1. Zn4Te3S in Cc, P1 order with 42% unlike pairs: PBEsol electron effective mass 0.11 m_0
2. rhombohedral KO3Br in R3m: GLLB-SC electron effective mass 0.92 m_0
3. orthorhombic BaSrZr2O6 in Imm2, -1% biaxial strain in the (010) plane: revPBE (remark: doubtful: the result may have an error that comes from the set-up or the analysis) electron effective mass 0.63 m_0
4. monoclinic Ta2O5 in C2/m: PBE (remark: doubtful) electron effective mass 0.41 m_0
5. monoclinic ordered CdS0.25Se0.75 in Cm, +1% uniaxial strain along [010]: RPBE electron effective mass 0.09 m_0
6. trigonal ScY3O6 in P-3m1: PBE electron effective mass 0.50 m_0
7. trigonal ZnS in P3m1, -3% biaxial strain in the (0001) plane: PBEsol electron effective mass 0.18 m_0; vs expt.: unstrained ZnS (phase not stated): electron mass 0.28 m_e (at Γ)
8. rhombohedral Na3AsSe3 in R3c: PBEsol electron effective mass 0.90 m_0
9. tetragonal ordered Zr0.75Hf0.25O2 in P4/mmm: LDA electron effective mass 0.76 m_0
10. monoclinic BaTiO2S in Pm, -2.4% uniaxial strain along [010], other dimensions held: LDA electron effective mass 0.67 m_0
11. orthorhombic ordered Mo0.75W0.25S2 in Imm2, +1.5% uniaxial strain along [100]: r2SCAN (remark: doubtful) electron effective mass 0.60 m_0
12. monoclinic Zn2InAl3O8 in Cm: PBE electron effective mass 0.28 m_0